lanthanum gold cadmium arsenide (LaAuCdAs2) (space group P3m1) | r2SCAN meta-GGA | near-Fermi-level density of states (DOS, window half-width ≈ 0.2 eV): 0.026 states/eV per atom | G_VRH: 15.06 GPa | modulus of elasticity (Hill average): 41.05 GPa | elastic stiffness coefficient c11: 129.4 GPa | elastic stiffness coefficient c12: 42.01 GPa | elastic stiffness coefficient c13: 16.42 GPa
tantalum silver aluminum germanide (TaAg2Al2Ge) (space group I4/mmm), fixed TaNi2Al2Ge cell | DFT-LDA | near-Fermi-level density of states (DOS, window half-width ≈ 0.4 eV): 0.474 states/eV per atom
B4P3As (space group Amm2) | DFT (PBEsol) | polycrystalline transverse sound velocity: 6.486 km/s | Debye temperature from elastic constants: 924.2 K
vanadium tin tantalum oxide (VSn2TaO8) (space group Immm) | HSE06 hybrid DFT | calculated band gap: 2.26 eV
C14H4I6N4 (space group P-1) | rVV10 | formation energy from the elements: 0.07 eV per atom
strontium platinum zinc germanide (Sr2Pt3ZnGe4) (space group P-4m2) | DFT (PBEsol) (remark: without LO-TO splitting) | highest Γ-point phonon frequency: 222 cm^-1
CaBi2ZrO6 (space group R3) | r2SCAN meta-GGA | formation energy from the elements: -2.43 eV per atom
titanium manganese telluride (TiMn2Te6) (space group C2/m), under +1.5% shear between [010] and [001] | HSE06 hybrid DFT | calculated band gap: 0.00 eV
Sc3Sb2Se (space group Immm) | HSE06 hybrid DFT | bulk modulus: 77 GPa
zirconium molybdenum nitride (ZrMoN2) (space group P-6) | r2SCAN meta-GGA | volume: 11.8 Å³/atom
Cu4Cd3GeBi4 (space group P-43m) | PBEsol+D3(BJ) | calculated band gap: 0.00 eV
intermetallic Ta2Fe3Co (space group R-3m), up-up-down spin configuration | r2SCAN meta-GGA | calculated band gap: 0.00 eV